crystal  space group  theory  result
MnSiS4  C2/m  r²SCAN+rVV10  Mn 3d electron count per atom (filled states) 5.3; centroid of the occupied Mn 3d PDOS (E_VBM = 0) -3.44 eV; Si 3p electron count per atom (filled states) 2.3; S 3p electron count per atom (filled states) 4.5; centroid of the occupied S 3p PDOS (E_VBM = 0) -3.02 eV
Ag4RhLa5  P4/mmm  r²SCAN  La 5d electron count per atom (filled states) 2.2; lanthanum 5d band centre (filled states only, Fermi level at zero) -1.86 eV; La 4f electron count per atom (filled states) 0.2; lanthanum 4f band centre (filled states only, Fermi level at zero) -1.61 eV; Rh 4d electron count per atom (filled states) 8.4; rhodium 4d band centre (filled states only, Fermi level at zero) -2.27 eV